First-principles data

Calculations on a neutral native Se interstitial in Mg2SeTe (space group #160) (52-atom host supercell, chemical potentials taken from the elemental phases) with DFT-LDA (remark: doubtful: it includes the strain energy of another functional's geometry) yield a formation enthalpy of 0.6 eV. Calculations on AlB2-type MgB2 (space group P6/mmm) with WC yield a density of electronic states g(E) within roughly 0.4 eV on either side of the Fermi level of 0.232 states/eV per atom. Calculations on the (001) surface of SrLaAu3 (space group #63) (9.1 Å thick) with r2SCAN meta-GGA yield an avg. NN distance r_NN of 2.929 angstrom, a vertical distance between the film's topmost and bottommost nuclei of 7.109 angstrom and a min. internuclear distance of 2.696 angstrom. Calculations on V3Cr5 (space group #123) with HSE12s yield a density of electronic states g(E) within roughly 0.4 eV on either side of the Fermi level of 0.566 states/eV per atom. Calculations on Hf5In (space group #189) with r2SCAN meta-GGA yield a density of electronic states g(E) within roughly 0.4 eV on either side of the Fermi level of 0.728 states/eV per atom. Calculations on Ba2C2Cl (space group C2/c) with MACE-MPA-0 (machine-learned potential) yield a volume per atom of 27 Å³/atom. With rVV10, we obtain for a sheet of SrInBF6 (space group P1) (1 layer) (remark: doubtful) an electron affinity χ of 3.8 eV. Calculations on a (001) thin film of NiAu2 (thickness ≈ 13 Å, Pd substituted for the outermost Au) with HSE06 hybrid DFT yield a calculated E_gap of 0.0 eV. With PBEsol+DMFT, we obtain for MnFeCo2 (space group #119) a max. long-lived d moment (PM state) of 1.442 μB and a maximum short-time (τ = 0) d-shell moment of 2.481 μB. Calculations on a sheet of In2Sb4Se4Te5 with r2SCAN+SOC (remark: doubtful) yield an IP of 5.2 eV. Calculations on Sb substituting for Mg (site 1 of 3) in Mg3MoO6 (space group R3) (1 in 21) with rev-vdW-DF2 (remark: doubtful) yield a total magnetization of the cell of 0.064 μB and a largest atomic spin magnetic moment of 0.021 μB. Calculations on Rb2NaMgF6 (space group #139) with r2SCAN+D4 yield a density of electronic states g(E) within roughly 0.4 eV on either side of the Fermi level of 1.417 states/eV per atom. Calculations on YMn2Si2 (space group #139) with AM05 yield a density of electronic states g(E) within roughly 0.4 eV on either side of the Fermi level of 0.638 states/eV per atom, an electron spin polarization in an energy window around E_F of -8.34 % and a largest atomic spin magnetic moment of 1.775 μB. In experiments on it, the ordered moment is 2.4 μB (for Mn). With r2SCAN meta-GGA, we obtain for CdHg2ZnTe4 (space group P-42m) a lattice constant a of 6.457 angstrom and a c-axis lattice parameter of 6.437 angstrom. Calculations on the (001) surface of BaPt4B4 (space group #87) (5.3 Å thick) with HSE06 hybrid DFT yield a density of electronic states g(E) within roughly 0.2 eV on either side of the Fermi level of 0.346 states/eV per atom. Calculations on WSi5C6 (space group #3) with GGA-PBEsol yield a density of electronic states g(E) within roughly 0.4 eV on either side of the Fermi level of 0.393 states/eV per atom. With B1WC, we obtain for a neutral Te vacancy (site 4 of 5) in MgCd5STe5 (space group P3m1) (36-atom cell) a calculated width of the largest electronic gap close to E_F of 1.495 eV and a calculated occupied-unoccupied gap of 1.495 eV. Calculations on a (10-11) thin film of Co2PdNi2 (~9 Å thick, indexed on the ordered crystal's axes) with r2SCAN meta-GGA yield a total magnetic moment per atom of 1.1 μB/atom. Calculations on Pb substituting for Al in ZrCo2Al (space group Fm-3m) (1 in 8) with r2SCAN meta-GGA yield a lattice constant a of 6.086 angstrom, a mean dopant–neighbour distance over the 8 closest atoms of 2.715 angstrom and an atomic volume change ΔΩ/Ω_0 of 2.075 %. Calculations on Fr2Zn2Te3 (space group C2/m) with PET-MAD-S 1.6 (machine-learned potential) yield an enthalpy of formation of -0.9 eV per atom. With r2SCAN meta-GGA, we obtain for a Mn substitutional on Bi in Bi2Ge3O9 (space group #176) (1 of 4 replaced) a substitutional energy of -0.2 eV. Calculations on Ti2Ni2GaBi (space group #122) with SevenNet-l3i5 (machine-learned potential) yield an isotropic shear modulus μ (Hill approximation) of 27.24 GPa, an isotropic Young's modulus in the Voigt–Reuss–Hill (VRH) scheme of 75.45 GPa, a C11 of 163.8 GPa, a C12 of 77.04 GPa, a C13 of 82.62 GPa and a C33 of 172.0 GPa. With MACE-MPA-0 (machine-learned potential), we obtain for a Ti substitutional on Ga in digallium tritelluride (space group #109) (1 of 12 replaced) a substitutional energy of -0.2 eV. With HSE06 hybrid DFT, we obtain for Pd substituting for Al in wurtzite AlN (space group P63mc) (1 in 36) (remark: doubtful: it includes the strain energy of another functional's geometry) a substitutional energy of 7.3 eV.